Computed values

gaseous InMe2(O2CH) (name: (formato)dimethylindium) was studied in binary-encounter-Bethe (BEB) theory on G0W0 levels//ωB97X-D3(BJ) (remark: this method missed its lab check), where its maximum total ionisation cross section by electron impact equals 15.9 Å².
An O atom (bonded to 4 Zn at 1.96 to 2.00 Å) in gallium zinc oxide (amorphous, 1 Ga per 2 Zn) (melt-quench model no. 4, without defects) was studied in r2SCAN with semicore states (remark: such values missed their lab check; a learned potential made the glass), where its electric quadrupole coupling constant C_Q of the O-17 nucleus equals 2.20 MHz.
Sc migration by the vacancy mechanism in TiN in Fm-3m (on Ti's site, paired with a vacancy of Ti, rich limits set by the pure elements or spontaneous vacancies, ignoring other compounds) was studied in optB86b-vdW on r2SCAN geometries (remark: the same calculation in r2SCAN missed its lab check; diffusion in real samples may be far faster), where its Ti-rich activation energy for diffusion via equilibrium vacancies equals 6.37 eV and its N-rich activation energy for diffusion via equilibrium vacancies equals 3.86 eV.
the reactant complex of the gas-phase protolysis TaH2Cp2Cl + HCl → TaHCp2Cl2 + H2 (2S+1 = 1) was studied in ωB97M-V//ωB97X-D3(BJ) (remark: not checked against measurements), where its relative enthalpy ΔH at 298 K (isolated reactants taken as zero) equals -31.3 kJ/mol.
Within r²SCAN, an O vacancy near the interface of orthorhombic HfO2(100) on amorphous SiO2 (4.5 Å into the orthorhombic HfO2 from interface 2, at a site bonded to 3 Hf) (remark: one site in one model; a metastable level in HSE06; the same calculation in HSE06 missed its lab check) is found to have a CTL (0/-1) relative to the o-HfO2 VBM of 4.47 eV and a CTL (-1/-2) relative to the o-HfO2 VBM of 4.52 eV.
an O vacancy with 2 added H near the a-SiO2/a-InGaZnO4 interface (model 2) (5.7 Å into the a-SiO2 from interface 2) was studied in HSE (remark: one site in one model; includes a wider rearrangement of the stack; not checked against measurements), where its H binding energy, positive when bound, referenced to 2 separate H_i 5.0 Å into a-SiO2, E_F at the CBM of a-InGaZnO4 equals 1.24 eV.
Within RPBE on r2SCAN geometries, Na substituted at the Ni position in non-crystalline Ni50Zr50 (site-averaged) (remark: not checked against measurements; a learned potential made the glass; only 1 site gave a value; sites were chosen for an easy hop of the host's atom) is found to have a binding energy of the solute–V_Ni pair at neighbouring sites (positive = bound) of 0.13 eV and an E_m into a neighbouring V_Ni of 0.10 eV.
the reaction Ni(CH2CHCH2)(Cp)* → Ni(CH2CHCH2)* + (Cp)* on Ni/Si-terminated NiSi(111) precovered with 3.5 CH3 per nm² (1.16 nm² cell) was studied in optB88-vdW//rev-vdW-DF2 (remark: the same calculation in rev-vdW-DF2 missed its lab check on clean surfaces' barriers; the barrier may be far too high, as the path may not begin at the reactant's lowest pose; the layer rearranges into a higher form than its reference, and a lower one may exist), where its apparent activation energy relative to the gas-phase reactant equals -0.59 eV.
Within HSE, a near-interface Si dangling-bond defect backed by one Si and two O in SiO2 on Si(001) (model 2) (0.9 Å into the amorphous SiO2 from interface 1, total charge +1, reaction: Si-H → H in one of that atom's back bonds) (remark: one path at one site in one model; the bonds that change differ from those named; more than one step, with one saddle converged; this method missed its lab check) is found to have an E_TS (ref. neutral passivated site + h⁺ at the Si VBM) of 2.47 eV.
Within LAK on r2SCAN geometries, cubic BN (F-43m) with S on 6.25% of the N sites (5.3×10²¹ cm⁻³) (periodic array of neutral dopants, at the undoped r2SCAN lattice, no spin-orbit coupling) (remark: the same calculation in HSE06 missed its lab check) is found to have an optical effective mass of the undoped host in the rigid-band approximation at the same electron concentration of 0.487 mₑ and a rigid-band unscreened plasma energy of the pristine host at equal electron density of 3.88 eV.
the elementary step CH3CCH3* + * → CH3CCH2* + H* on Ni2Al3(10-11) with Al termination was studied in optB88-vdW//rev-vdW-DF2 (remark: the same calculation in rev-vdW-DF2 missed its lab check), where its activation energy from the adsorbed reactant equals 1.06 eV.
Pb single atom + V_S(top) in free-standing 1T-PtS2 monolayer was studied in rev-vdW-DF2 on r2SCAN+rVV10 geometries (remark: not checked against measurements; may not be converged; assumes that the spin changes freely), where its out-of-plane diffusion barrier across the sheet from the top side, from the landing site equals 2.63 eV and its crossing barrier from the lower face to the upper face, with the landed adatom as initial state equals 2.12 eV.
A La_Hf-H_i pair in ordered Hf0.5Zr0.5O2 in Pc (polar orthorhombic phase, Hf and Zr in alternate (001) planes, charge -2, C1 symmetry, local vibrational mode: the 3rd highest of 3) was studied in r²SCAN, where its H→D isotope shift of the defect's harmonic vibrational frequency equals -293.5 cm⁻¹, its ratio of harmonic wavenumbers before and after replacing the H atom in the defect with deuterium equals 1.347 and its Δω_harm (¹⁶O → ¹⁸O at an O site 2.22 Å from the defect H) equals -1.8 cm⁻¹.
A surface O atom (bonded to H and 2 La; 0.1 Å above the adsorbate-free surface's top heavy atom) beside the adsorbed product of the step O-Zr(NEtMe)3* + H2O → O-Zr(NEtMe)2(OH)* + HNEtMe (earlier: Zr(NEtMe)4 binds at O-H and loses NEtMe as HNEtMe) on hydroxyl-covered hexagonal La2O3(0001) bearing 10.0 OH groups per square nanometer (at a coverage of 0.83/nm²) was studied in HSE06 ΔSCF on r2SCAN+rVV10 geometries (remark: its lab check passed, but had no case like this; one of several forms of this termination; the surface is metastable, as it has a lower form; the product may have lower forms; a little less sure, as it converged slowly), where its E_B(O 1s) (adsorbate-free surface E_vac = 0, calibrated to one experimental line) equals 534.36 eV.
Te diffusion along the Rh(111)/Al-terminated α-Al2O3(0001) coincidence interface (periodic interface cell with 3:1 surface cells, 30° between the lattices, Al2O3 strain -2.2% × -2.2%) was studied in GGA-PBEsol (remark: the same calculation in r2SCAN missed its lab check; an idealized interface; the cell's two interfaces act on each other across the thin layer), where its Te_Rh–V_Rh pair migration barrier along [-101] equals 2.10 eV and its Te_Rh–V_Rh pair migration barrier along [1-21] equals 2.10 eV.
InN (P63mc) with S on 2.78% of the N sites (8.9×10²⁰ cm⁻³) (periodic array of neutral dopants, at the undoped r2SCAN lattice, no spin-orbit coupling) was studied in TASK on r2SCAN geometries (remark: the same calculation in HSE06 missed its lab check), where its theoretical change in the gap between the host-like VBM and CBM on doping equals 0.014 eV.